1. Ca$_2$Pd$_4$Ge$_3$Bi (P$\bar{4}$m2): r²SCAN modulus of the bismuth nuclear quadrupole coupling e²Qq/h 425 MHz, highest-frequency Bi NQR line 70.8 MHz
2. Y3MnAlS7 (No. 173): r²SCAN ab-plane effective electron mass 3.6 m0, effective electron mass in the c direction 1.3 m0
3. BaCoN$_3$ (C2/m): HSE06 calculated E$_g$ (direct) 2.02 eV
4. C14H12CoN4O2 (C2/c): r2SCAN+rVV10 m(Co) 2.38 μ_B